1. FeSi-type AlPd(110) surface, 13.7 Å thick film: MEAM (force field) surface energy 1.54 J/m2
2. CrCoCu₂O₄ (C2/m): PBEsol largest spin moment on one atom 2.346 μB